Calculated properties

Crystal, Symmetry, Theory, Net moment [μB/atom]
Ni3Cu, P63/mmc, r²SCAN, 0.43
Pt8Ni2Co, C2/m, r²SCAN, 0.61
PaMn2Pb3O9, P-3m1, r2SCAN+U, 0.47
NbHfCrO6, P42nm, r2SCAN+U, 0.00
LaFeRhP2, I-4m2, r²SCAN, 0.00
Np2MnI8, C2/m, r2SCAN+U+rVV10, 1.18
Ga5CoLa3, P-62m, r²SCAN, 0.00
TlBa7B6O18, R-3, r²SCAN, 0.03
Bi2CeTl3S6, C2/m, r2SCAN+rVV10, 0.08
CuBiF6, R-3, r²SCAN, 0.00
VCaTlBr6, C2/c, r2SCAN+U+rVV10, 0.22
InPdLa4, F-43m, r²SCAN, 0.18